Task: estimate the DFT-PBEsol result for Cu2NiO2 in No. 15 (moments alternating up-down-up-down) (remark: doubtful: the gap is so narrow that the bands may be crossed or inverted).
Answer: calculated VBM–CBM gap 0.1 eV

Task: estimate the hybrid DFT (HSE06) result for Be3CdHg3S7 in No. 160 (uniaxial strain ∥ [0001]: +1%, transverse dimensions constant).
Answer: calculated VBM–CBM gap 1.1 eV

Task: estimate the DFT-PBEsol result for Pb2ZnGe2O7 in No. 113.
Answer: calculated VBM–CBM gap 2.1 eV

Q: What does GW (G0W0@r²SCAN) give for BaK2GeSSe3 in P1 (on the lattice of BaAg2GeSSe3)?
A: The calculated VBM–CBM gap is 3.1 eV.

Q: What does PBEsol+DMFT give for SnWMoS6 in No. 156?
A: The calculated VBM–CBM gap is 0.0 eV.

Task: estimate the DFT (r2SCAN) result for Sr2CoPd3Al4 in No. 115.
Answer: calculated VBM–CBM gap 0.0 eV

Task: estimate the hybrid DFT (HSE06) result for MoRh3Al2 in No. 123 ([001] axis strained uniaxially by -0.75%).
Answer: calculated VBM–CBM gap 0.0 eV

Q: What does hybrid DFT (HSE06) give for Mg2MoInO6 in No. 146 ((0001)-plane biaxial strain: +2%, cell clamped out of plane)?
A: The calculated VBM–CBM gap is 0.0 eV.

Task: estimate the HSE06+D3 result for SnPt4S3Se7 in No. 156 ((0001) biaxial strain, ε = -0.75%).
Answer: calculated VBM–CBM gap 0.8 eV

Q: What does DFT (r2SCAN) give for GaAl7N2As6 in No. 6?
A: The calculated VBM–CBM gap is 0.0 eV.

Task: estimate the DD-r²SCANH result for KTl2TaSe4 in No. 121 (at the lattice parameters of RbTl2TaSe4).
Answer: calculated VBM–CBM gap 3.2 eV

Task: estimate the HSE06+D3(BJ) result for CuC2N3 in No. 63 (under +3.6% shear between [001] and [100]).
Answer: calculated VBM–CBM gap 3.4 eV

Task: estimate the r²SCAN+SOC result for Ta4Si3P in No. 166.
Answer: calculated VBM–CBM gap 0.0 eV

Task: estimate the B3PW91 result for HgGaCl4 in No. 2 (at p = 4 GPa).
Answer: calculated VBM–CBM gap 4.2 eV

Task: estimate the DFT (LDA) result for MgPd5Sn in No. 123.
Answer: calculated VBM–CBM gap 0.0 eV

Q: What does SG4 give for Co4PtAl5 in P4/mmm?
A: The calculated VBM–CBM gap is 0.0 eV.

Q: What does hybrid DFT (HSE06) give for Cs2TlCl5 in No. 107?
A: The calculated VBM–CBM gap is 3.6 eV.

Q: What does DFT-PBEsol give for In7Te10 in No. 155?
A: The calculated VBM–CBM gap is 0.8 eV.

Q: What does GLLB-SC give for α-Ga2O3 in R-3c (+2.4% biaxial strain in the (10-10) plane)?
A: The calculated VBM–CBM gap is 4.5 eV.
As measured, unstrained Ga2O3 (α, corundum, R-3c) has a band gap of 5.1 eV.

Q: What does DFT (r2SCAN) give for antifluorite Li2S?
A: The calculated VBM–CBM gap is 3.9 eV.

Task: estimate the mTASK result for W2Mo2Se3Te5 in No. 8.
Answer: calculated VBM–CBM gap 1.1 eV

Q: What does DFT-PBEsol give for CoNi12Au3 in No. 123?
A: The calculated VBM–CBM gap is 0.0 eV.

Task: estimate the hybrid DFT (HSE06) result for HgCdZnSe3 in Imm2.
Answer: calculated VBM–CBM gap 1.1 eV

Q: What does HSE06+D3 give for C2Br3N in No. 36 (at p = 3 GPa)?
A: The calculated VBM–CBM gap is 3.8 eV.